1. monoclinic AuSbV₂O₇ (space group C2): GGA-PBEsol ΔH_f -1.78 eV atom⁻¹
2. orthorhombic KCaVO₄ (potassium calcium vanadium oxide) (space group Cmcm): PBE+U ΔH_f -2.78 eV atom⁻¹
3. hexagonal Ta₂NbN₃ (tantalum niobium nitride) (space group P-6): GGA-PBE ΔH_f -1.18 eV atom⁻¹
4. ScLuS3 (space group R-3c): MACE-MPA-0 (machine-learned potential) ΔH_f -1.71 eV atom⁻¹
5. InBC (space group P-6m2): r²SCAN ΔH_f 0.38 eV atom⁻¹
6. rhombohedral WPt intermetallic (space group R-3m): GGA-PBEsol ΔH_f -0.07 eV atom⁻¹
7. hexagonal FeGe (space group P6/mmm): GGA-PBE ΔH_f -0.13 eV atom⁻¹
8. NaBe3CoF9 (space group Cc): PBE+U ΔH_f -3.23 eV atom⁻¹
9. cubic In₄Sb₃P (space group P-43m): MACE-MPA-0+D3(BJ) (machine-learned potential) ΔH_f -0.06 eV atom⁻¹
10. tetragonal Ba₂NbPbO₆ (barium niobium lead oxide) (space group P4/mmm): GGA-PBE ΔH_f -2.33 eV atom⁻¹
11. tetragonal TiNbRu₄Al₂ intermetallic (space group P4/mmm): GGA-PBEsol ΔH_f -0.70 eV atom⁻¹
12. HgZnSSe (space group Pmm2): GGA-PBE ΔH_f -0.43 eV atom⁻¹